Calculated properties

Calculations on a strontium dopant on a gallium site (Sr_Ga) in β-Ga₂O₃ (on the 4i site with 6 O neighbours at a mean 2.00 Å) with HSE (remark: a charge may not be stable; the carriers may be the host's own; the host's gap may be too narrow; not checked against measurements) yield a (1+/0) donor level above the valence band of 0.66 eV and a donor ionization energy (1+/0) of 3.54 eV.
Calculations on the boron–vacancy complex (B_Si–V_N) in beta-Si₃N₄ (on the N site with 3 Si neighbours at a mean 1.73 Å, net spin 1 μB at charge +1 and 0 μB at charge 0) with r²SCAN (remark: one charge is never the lowest (negative U); this method missed its lab check) yield a (1+/0) donor level above the valence band of 0.21 eV and a donor ionization energy (1+/0) of 4.77 eV.
Calculations on a zirconium dopant on a zinc site (Zr_Zn) in MgZnSe₂ (magnesium zinc selenide) (#115) (an ordered alloy) with r2SCAN+rVV10 with HSE06 band edges (remark: less sure for a partly filled d or f shell; the host's gap may be too narrow) yield a (2+/1+) double donor level above the valence band of 1.58 eV, a (2+/1+) double donor level below the conduction band of 1.37 eV, a (1+/0) donor level above the valence band of 2.60 eV and a donor ionization energy (1+/0) of 0.35 eV.
Calculations on the sulfur–vacancy complex (S_N–V_Al) in AlN (aluminum nitride) (net spin 1 μB at charge -1 and 0 μB at charge -2) with r²SCAN (remark: this method missed its lab check) yield a (1-/2-) double acceptor level above the valence band of 1.96 eV and a (1-/2-) double acceptor level below the conduction band of 2.94 eV.
With G0W0@r2SCAN + r2SCAN relaxation energies, we obtain for a tin dopant on a silicon site (Sn_Si) in Si₂CN₄ (#41) (remark: may be too deep; the host's gap may be too narrow; not converged with the cell's size; not checked against measurements) a (0/2-) transition level above the valence band of 4.21 eV.
With HSE, we obtain for the copper–tin complex (Cu_Ga–Sn_Ga) in GaAs (gallium arsenide) (in its lowest form at each charge) an acceptor ionization energy (0/1-) of 0.27 eV, a linear pressure coefficient of ε(0/-1) − E_VBM of 1 meV/GPa and a pressure coefficient of EC − ε(0/-1) of 116 meV/GPa.
Calculations on K on Hf's site in HfZrO4 (P-1) (an ordered alloy) with r2SCAN with HSE06 band edges (remark: a charge may not be stable; the host's gap may be too narrow; the carriers probably lie mostly on the host's atoms) yield a (1+/1-) transition level above the valence band of 1.20 eV and a (1+/1-) transition level below the conduction band of 4.17 eV.
Calculations on a rhenium dopant on a magnesium site (Re_Mg) in MgZn₃Se₄ (magnesium zinc selenide) (#215) (an ordered alloy) with r2SCAN with HSE06 band edges (remark: spin-orbit coupling matters here, and is left out; less sure for a partly filled d or f shell; the host's gap may be too narrow) yield a (2+/1+) double donor level above the valence band of 0.79 eV, a (2+/1+) double donor level below the conduction band of 1.85 eV, a (1+/0) donor level above the valence band of 1.86 eV and a donor ionization energy (1+/0) of 0.78 eV.
Calculations on a hafnium dopant on a gallium site (Hf_Ga) in GaP (gallium phosphide) (net spin 1 μB at charge 0 and 2 μB at charge -1) with HISS (remark: this method missed its lab check) yield an acceptor ionization energy (0/1-) of 2.42 eV and a (0/1-) acceptor level below the conduction band of 0.12 eV.
With r²SCAN, we obtain for the arsenic–chlorine complex (As_Si–Clᵢ) in Si (net spin 0 μB at charge +2 and 1 μB at charge +1) (remark: one charge is never the lowest (negative U); the pair isn't bound at some charges; this method missed its lab check) a (2+/1+) double donor level above the valence band of 0.32 eV and a (2+/1+) double donor level below the conduction band of 0.46 eV.
With r2SCAN+rVV10 + SOC, we obtain for freestanding 1T-SnS₂ monolayer with one Al adatom (remark: the adatom has sunk in, nearly as a split interstitial; such values missed their lab check) a (2+/1+) double donor level above the valence band of -0.17 eV, a (2+/1+) double donor level below the conduction band of 2.13 eV and a (+2/+1) charge transition level relative to the vacuum level of -7.28 eV.
With r2SCAN with HSE06 band edges, we obtain for a selenium dopant on an oxygen site (Se_O) in zircon-type HfSiO₄ (remark: the host's gap may be too narrow) a (1+/0) donor level above the valence band of 2.19 eV and a donor ionization energy (1+/0) of 5.05 eV.
Calculations on a bismuth dopant on an indium site (Bi_In) in InAlP₂ (indium aluminum phosphide) (#115) with HSE (remark: spin-orbit coupling matters here, and is left out) yield a (2+/1+) double donor level above the valence band of 0.45 eV, a (2+/1+) double donor level below the conduction band of 1.81 eV, a (1+/0) donor level above the valence band of 0.95 eV and a donor ionization energy (1+/0) of 1.31 eV.
Calculations on a vanadium dopant on a silicon site in zinc-blende SiC (in its lowest form at each charge) with DD-r2SCAN (remark: not checked against measurements) yield a (1+/0) donor level above the valence band of 1.32 eV, a linear pressure coefficient of ε(+1/0) − E_VBM of 12 meV/GPa and a pressure coefficient of EC − ε(+1/0) of -14 meV/GPa.
With r2SCAN with HSE06 band edges, we obtain for a rhodium dopant on a gallium site (Rh_Ga) in GaAl₃P₄ (gallium aluminum phosphide) (#215) (an ordered alloy) (remark: less sure for a partly filled d or f shell; a charge may not be stable) a (2+/1+) double donor level above the valence band of 0.27 eV and a (2+/1+) double donor level below the conduction band of 2.04 eV.
Calculations on a palladium dopant on a molybdenum site (Pd_Mo) in 3R-MoS₂ (#160) with r2SCAN+rVV10 with HSE06 band edges (remark: less sure for a partly filled d or f shell) yield a (1+/0) donor level above the valence band of 0.12 eV and a donor ionization energy (1+/0) of 1.30 eV.